compound  case  theory  remark  peak cross-section of the O K-edge absorption (1st of 3 peaks) [Mb]  peak cross-section of the O K-edge absorption (2nd of 3 peaks) [Mb]  peak cross-section of the O K-edge absorption (3rd of 3 peaks) [Mb]
InGaZnO4 (amorphous, low density, 4.75 g/cm³)  O atom (neighbours Ga at 1.80 Å (which has 4 O), Zn at 1.91 Å (4 O), In at 2.10 Å (5 O)), defect-free quenched configuration #2, spectral broadening 1 eV, measured ZnO peak used as the energy calibration standard  r²SCAN with a full core hole  not checked against measurements; a learned potential made the glass  0.96  0.94  0.46